Computed values

β-Si3N4(0001) with 6.0 OH and 6.0 NH per nm², etch step (*N)2Si(OH)2 + H2O(g) → (*N)Si(OH)3 + *NH (H2O breaking the Si-N back bond; once the site has reacted with 1 H2O; the site also has a dative bond to *NH2), 1.50 nm² cell
functional: HSE06-D3(BJ)//r2SCAN+rVV10 with a ωB97M-V cluster correction
remark: r2SCAN+rVV10 missed its lab check on barriers; a higher saddle may lie on the way; includes the relief of any strain from the step before; the surface is metastable, as it has a lower form
E(TS) − E(adsorbed reactants): 1.29 eV
transition-state energy relative to the separated reactants: 0.58 eV

Au 2-mer on Si(111) with a complete CH3 termination of one CH3 on every top Si atom, lowest-energy structure found, unreacted with the surface
functional: PBEsol
remark: the same calculation in r2SCAN+rVV10 missed its lab check; may include a change of the surface itself; an atom lies within the surface; includes the cost of raising sunken adatoms to the surface; the intact adatom is only metastable
E_b/n relative to isolated adatoms (positive = attractive): 0.47 eV
detachment energy of one atom to an isolated adatom: 0.95 eV

H2O2 adsorbed on bare Cu(100), coverage 0.99 per nm², reacted: split into 2 × OH (on Cu), 1 O-O bond opened
functional: RPBE
remark: the same calculation in r2SCAN+rVV10 missed its lab check; other products may be lower
reactive chemisorption energy, gas-phase reference (negative = exothermic): -3.10 eV

zinc-blende SiGe, Cd_Si, ordered alloy, near-C3v defect with charge q = 0 and electron spin S = 1
functional: r2SCAN on HSE06 geometries
remark: the ground state is unsure; probably depends on the cell's size
total spin population on the Cd atoms: 0.17 electrons
total spin population on the Ge atoms: 1.22 electrons
total spin population on the Si atoms: 0.61 electrons

amorphous In-Zn oxide (In:Zn = 1:3), Zn atom (bonded to 4 O; 2.49 Å from the defect) at interstitial H (charge +1; as a hydroxyl; nearest metals Zn at 2.3 Å, Zn at 2.5 Å, Zn at 2.5 Å, Zn at 2.5 Å and In at 2.6 Å)
functional: HSE06 on r2SCAN geometries
remark: such values missed their lab check; a learned potential made the glass
⁶⁷Zn NQCC (C_Q): -16.0 MHz

the reactant complex of the gas-phase protolysis NbBr5 + CH3CH(CH3)OH → Nb(CH3CH(CH3)O)Br4 + HBr, singlet
functional: PW6B95-D3(BJ)//ωB97X-D3(BJ)
remark: not checked against measurements
relative enthalpy at 298 K (vs. separated reactants): -83.2 kJ/mol

normal spinel MgAl2O4, Zn_i
functional: G0W0 from r2SCAN + r2SCAN relaxation energies
remark: a lower state may be missing; a charge may not be stable; the host's gap may be too narrow; not converged with the cell's size; not checked against measurements
(0/2-) level relative to the valence band maximum: 7.93 eV

tetragonal (P42/nmc) ZrO2 with Ba on 3.12% of the cation sites and Mo on 3.12% of the cation sites, stress-free, one quasi-random Zr30BaMoO64 cell
functional: PBEsol
remark: not checked against measurements
smallest pseudocubic lattice constant: 5.095 Å
intermediate edge length of the pseudocubic cell: 5.109 Å
longest pseudocubic lattice constant: 5.217 Å